Calculated properties

GaNi3TbB (P6/mmm, hexagonal); revTPSS (remark: 4f moments left out); magnetization M: 0.00 Bohr magnetons per atom
Hf2Ta2O9 (Ima2); DFT-r2SCAN; magnetization M: 0.00 Bohr magnetons per atom